Formula & Symmetry & System & Method & Remark & Result \\
\hline
LuSBr & Pbcn, #60 & temperature: 300 & Boltzmann equation in r²SCAN+D4 & - & average lattice thermal conductivity at 300 K from the Boltzmann transport equation with r2SCAN 3.24 W/m·K; r2SCAN BTE phonon thermal conductivity κ$_{ph}$ in the direction of poorest heat conduction at 300 K 0.24 W/m·K; ratio of κ$_{L}$ in the most conductive direction to that in the least conductive at 300 K (Boltzmann transport, r²SCAN) 19.93; average phonon broadening relative to mode frequency at 300 K from the BTE with the r2SCAN functional 2.5 %; proportion of κ$_{L}$ due to wave-like phonon tunnelling at 300 K (Boltzmann equation, r2SCAN) 9 % \\
sodium indium chloride (Na$_{3}$InCl$_{4}$) & R3m, #160 & NM calculation & r2SCAN & - & crystal density 2.66 g/cc \\
Ac$_{2}$MgSi$_{3}$O$_{10}$ & P$\bar{1}$, #2 & - & r2SCAN & - & mean atomic volume 12.2 Å3/atom \\
lead indium niobium oxide (Pb$_{2}$InNb$_{3}$O$_{10}$) & Pmc2$_{1}$, #26 & - & r2SCAN & - & mean atomic volume 15.1 Å3/atom \\
Tl2BrF & R-3m & - & rev-vdW-DF2 & - & net spin moment 0.00 Bohr magnetons per atom \\
bismuth mercury tin fluoride (BiHgSn$_{2}$F$_{4}$) & P$\bar{1}$, #2 & NM calculation & r2SCAN & - & crystal density 6.82 g/cc; crystal binding energy relative to isolated atoms 3.33 eV atom⁻¹ \\
CaZn2N2 & P-3m1 & - & r2SCAN & - & crystal density 5.39 g/cc; E$_{hull}$ (compound itself excluded from the hull) -96 meV atom⁻¹; crystal binding energy relative to isolated atoms 3.47 eV atom⁻¹ \\
V2MoO8 & P1 & - & r2SCAN & - & net spin moment 0.00 Bohr magnetons per atom \\
silver copper gallium oxide (Ag$_{2}$Cu$_{2}$Ga$_{6}$O$_{9}$) & P2$_{1}$/m, #11 & wavelength: 633, thickness: 10 & r2SCAN & - & colour coordinate a* 25; b* color value (+ yellow, − blue) 36; chroma √(a*² + b*²) 44; α$_{sol}$ (flat surface) 47 %; daylight transmittance at a film thickness of 10 nm 83 %; bandwidth of hyperbolic dispersion 0.57 eV \\
CaCuSbAs & P4/nmm, #129 & - & r²SCAN+rVV10, from the optical spectrum & - & intraband plasma energy ħω_p 5.43 eV \\
ThCrB4 & Pbam & - & r²SCAN, for the best-conducting or the mean polarisation & above a zero of ε1 at 0.74 eV that is too damped to count & lowest plasmon energy (best-conducting or mean polarization) 17.81 eV \\
Li2ZnTeSe & P3m1 & - & r2SCAN & - & crystal density 4.38 g/cc; crystal binding energy relative to isolated atoms 2.93 eV atom⁻¹ \\
technetium rhodium silicide (TcRhSi$_{2}$) & P2$_{1}$, #4 & - & PBE & - & mean atomic volume 13.5 Å3/atom \\
intermetallic Li$_{2}$Hg$_{2}$Zn & P4/m, #83 & - & r2SCAN & - & net spin moment 0.00 Bohr magnetons per atom \\
Na$_{2}$BeSbH & R3m, #160 & - & r2SCAN & - & net spin moment 0.00 Bohr magnetons per atom \\
Nb$_{2}$BN & Cmcm, #63 & - & r2SCAN & - & enthalpy of formation -1.07 eV atom⁻¹ \\
BiSbSe$_{2}$S & R3m, #160 & - & r²SCAN+rVV10 & - & lowest optical phonon frequency ω$_{opt}$(Γ) 42 cm^-1; max. Gamma-point phonon frequency (incl. LO/TO splitting) 247 cm^-1; mean polar phonon frequency 75 cm^-1 \\
CaSiB & P$\bar{6}$m2, #187 & - & r2SCAN & - & crystal density 2.75 g/cc; E$_{hull}$ (compound itself excluded from the hull) 97 meV atom⁻¹; crystal binding energy relative to isolated atoms 4.75 eV atom⁻¹; DOS(E$_{F}$) 0.31 per eV per atom \\
aluminum silicide (Al$_{9}$Si) & P4/m, #83 & - & r2SCAN & - & enthalpy of formation 0.06 eV atom⁻¹ \\
hexagonal Ge$_{2}$Sb$_{2}$Te$_{5}$ & P$\bar{3}$m1, #164 & - & r²SCAN+D4 & - & electron effective mass m* 0.17 m_e \\
strontium rhodium hydride (Sr$_{2}$RhH$_{6}$) & Fm$\bar{3}$m, #225 & - & phonons alone in r²SCAN, at 300 K & - & mean free path of conduction electrons at 300 K with the r2SCAN meta-GGA 22.2 nm \\
LuAsO4 & I41/amd & - & r2SCAN & - & lattice contribution to the thermal conductivity at 300 K, maximized over direction (Boltzmann equation, r2SCAN functional) 12.45 W/m·K; thermal-conductivity-weighted median phonon mean free path at 300 K from r2SCAN BTE calculations 50.3 nm; Tr(κ$_{L}$)/3 of the isotopically pure material at 300 K (BTE, r2SCAN functional) 10.65 W/m·K; Γ$_{4ph}$/Γ$_{total}$ of heat-carrying phonons at 300 K (r2SCAN, BTE) 4 % \\
Na$_{3}$PS$_{4}$ & I$\bar{4}$3m, #217 & - & r2SCAN & - & net spin moment 0.00 Bohr magnetons per atom \\
rubidium strontium arsenide (RbSrAs) & F$\bar{4}$3m, #216 & - & HSE06 & - & calculated energy gap 1.38 eV \\